DFT results

Calculations on 1T-CrS₂ with rev-vdW-DF2 yield a cell volume per atom of 16.8 Å³ per atom.
With HSE06, we obtain for FeMn₂O₆Ti (R3, #146) a maximum atom-resolved spin moment of 4.450 μ_B.
With r2SCAN, we obtain for Cr2Se3 (P-31c) an a of 6.332 Å, a unit cell dimension c of 11.78 Å, a ρ of 5.537 g/cm3 and an average nearest-neighbor distance of 2.521 Å. Measurements on Cr2Se3 (M (monoclinic, I2/m), C2/m) find a density of 5.84 g/cm³ (X-ray density).
With r2SCAN+rVV10, we obtain for C₂₂H₂₄S₂ (P-1, #2) (under 1.5 GPa) (remark: doubtful) a conduction-band effective mass of 4.09 mₑ.